Calculated properties

NbWP2Cl2 (space group P-6m2); PBE+D3(BJ) (remark: doubtful: the k-mesh, or the interpolation on it, may be too coarse); density of states within about 0.2 eV of the Fermi level: 0.540 states/eV per atom